Q: What does ωB97M-V on a saddle from the learned potential OrbMol-v2 give for the gas-phase ligand exchange Rh(EtCp)(CO)2 + Al(CH3)3 → Rh(CH3)(CO)2 + Al(EtCp)(CH3)2 (remark: not checked against measurements; DFT didn't confirm this saddle)?
A: The electronic energy of the transition state for step 2 of 2 on the singlet pathway relative to the separated reactants is 30.9 kJ mol⁻¹.

Task: estimate the r2SCAN-D4 on a saddle from the learned potential OrbMol-v2 result for the gas-phase protolysis RhH(CO)4 + CH3SH → Rh(CH3S)(CO)4 + H2 (remark: not checked against measurements; DFT didn't confirm this saddle).
Answer: E_el(TS) − ΣE_el(isolated reactants) for the singlet path 273.3 kJ mol⁻¹

Q: What does r2SCAN-D4 on a saddle from the learned potential OrbMol-v2 give for the gas-phase oxidative addition Cu(hfac) + SiH2Cl2 → CuH(SiHCl2)(hfac) (hfac: hexafluoroacetylacetonate) (remark: not checked against measurements; DFT didn't confirm this saddle)?
A: The transition-state electronic energy relative to the separated reactants, triplet path, step 2 of 2 is 140.6 kJ mol⁻¹.

Task: estimate the PBE0-D3(BJ) on a saddle from the learned potential OrbMol-v2 result for Co(CH₂CHCH₂)(CO)₃ + HI → CoI(CO)₃ + CH₃CHCH₂ (gas-phase protonolysis) (remark: not checked against measurements; DFT didn't confirm this saddle).
Answer: triplet transition-state electronic energy versus separated reactants 79.8 kJ mol⁻¹

Task: estimate the r2SCAN-D4 on a saddle from the learned potential OrbMol-v2 result for the gas-phase oxidative addition NbHCp2 + SiH4 → NbH2(SiH3)Cp2 (remark: not checked against measurements; DFT didn't confirm this saddle).
Answer: transition-state electronic energy relative to the separated reactants, triplet path, step 1 of 2 90.6 kJ mol⁻¹ and transition-state electronic energy relative to the separated reactants, triplet path, step 2 of 2 105.8 kJ mol⁻¹

Q: What does ωB97M-V on a saddle from the learned potential OrbMol-v2 give for the gas-phase oxidative addition Ir(C2H4)Cp + N2H4 → Ir(C2H4)(NH2)2Cp (remark: not checked against measurements; DFT didn't confirm this saddle)?
A: The E_el(TS) − ΣE_el(isolated reactants) for the singlet path is 56.6 kJ mol⁻¹.

Q: What does r2SCAN-D4 on a saddle from the learned potential OrbMol-v2 give for the gas-phase protolysis WH2Cp2 + PH3 → WH(PH2)Cp2 + H2 (remark: not checked against measurements; DFT didn't confirm this saddle)?
A: The electronic energy of the transition state for step 1 of 2 on the singlet pathway relative to the separated reactants is 325.6 kJ mol⁻¹ and the electronic energy of the transition state for step 2 of 2 on the singlet pathway relative to the separated reactants is 377.5 kJ mol⁻¹.

Task: estimate the r2SCAN-D4 on a saddle from the learned potential OrbMol-v2 result for the gas-phase oxidative addition MoCp2 + N2H4 → Mo(NH2)2Cp2 (remark: not checked against measurements; DFT didn't confirm this saddle).
Answer: E_el(TS) − ΣE_el(isolated reactants) for the singlet path 130.2 kJ mol⁻¹ and triplet transition-state electronic energy versus separated reactants 151.7 kJ mol⁻¹

Task: estimate the ωB97M-V on a saddle from the learned potential OrbMol-v2 result for the vapor-phase conversion of RuF₅ and SiH₂I₂ into RuF₄I and SiH₂FI by exchange of ligands (remark: not checked against measurements; DFT didn't confirm this saddle).
Answer: transition-state electronic energy relative to the separated reactants (quartet path, step 2 of 3) -104.8 kJ/mol

Task: estimate the ωB97M-V on a saddle from the learned potential OrbMol-v2 result for the gas-phase oxidative addition Rh(C2H4)Cp + Cl2 → Rh(C2H4)CpCl2 (remark: not checked against measurements; DFT didn't confirm this saddle).
Answer: E_el(TS) − ΣE_el(isolated reactants) for the singlet path -126.2 kJ mol⁻¹

Q: What does PW6B95-D3(BJ) on a saddle from the learned potential OrbMol-v2 give for the vapor-phase conversion of RuOF₄ and SiH₂Cl₂ into RuOClF₃ and SiH₂ClF by exchange of ligands (remark: not checked against measurements; DFT didn't confirm this saddle)?
A: The electronic energy of the transition state for step 1 of 2 on the singlet pathway relative to the separated reactants is 12.7 kJ mol⁻¹.

Q: What does PBE0-D3(BJ) on a saddle from the learned potential OrbMol-v2 give for the vapor-phase conversion of Ta(CH₃)₃Cl₂ and Zn(C₂H₅)₂ into Ta(C₂H₅)(CH₃)₂Cl₂ and Zn(C₂H₅)(CH₃) by exchange of ligands (remark: not checked against measurements; DFT didn't confirm this saddle)?
A: The electronic energy of the transition state for step 1 of 2 on the singlet pathway relative to the separated reactants is 29.7 kJ mol⁻¹.

Q: What does r2SCAN-D4 on a saddle from the learned potential OrbMol-v2 give for the vapor-phase conversion of TiF₄ and Ga(CH₃)₃ into Ti(CH₃)F₃ and Ga(CH₃)₂F by exchange of ligands (remark: not checked against measurements; DFT didn't confirm this saddle)?
A: The electronic energy of the transition state for step 2 of 2 on the singlet pathway relative to the separated reactants is -2.8 kJ mol⁻¹.

Q: What does r2SCAN-D4 on a saddle from the learned potential OrbMol-v2 give for the insertion ZrF₄(g) + SiF₂(g) → Zr(SiF₃)F₃(g) (remark: not checked against measurements; DFT didn't confirm this saddle)?
A: The electronic energy of the transition state for step 2 of 2 on the singlet pathway relative to the separated reactants is -69.0 kJ mol⁻¹.